Calculated properties

| Crystal | Symmetry | Functional | Harmonic heat capacity per volume at 298 K by PBEsol [MJ/(m³·K)] |
|---|---|---|---|
| strontium copper tungstate (Sr2CuWO6) | I4/m | derived from our DFT code (r²SCAN) and from harmonic phonons (PBEsol) | 2.71 |
| BaSmCu2O5 | P4/mmm | derived from VASP (r²SCAN) and from harmonic phonons (PBEsol) | 2.78 |
| CoSnF6 | R-3 | derived from our DFT code (r²SCAN+U) and from harmonic phonons (PBEsol) | 2.62 |
| LiCm2HO3 | Immm | derived from our DFT code (r²SCAN) and from harmonic phonons (PBEsol) | 2.71 |